First-principles data

Calculations on BaRh2Sn (P63/mmc, no. 194) with r2SCAN meta-GGA yield an average volume per atom of 25.3 Å^3/atom.

Calculations on MnRh2O4 (Fd-3m) with r2SCAN+U yield a linear pressure coefficient of Eg of 4.5 meV/GPa, a calculated hydrostatic deformation potential of the gap (dE_g/dlnV) of -0.85 eV, a calculated slope of the minimum direct gap vs. ln(V/V0) of -0.85 eV, a logarithmic derivative of the magnetic moment with respect to volume of 0.16 and a bulk modulus under hydrostatic loading of 189 GPa.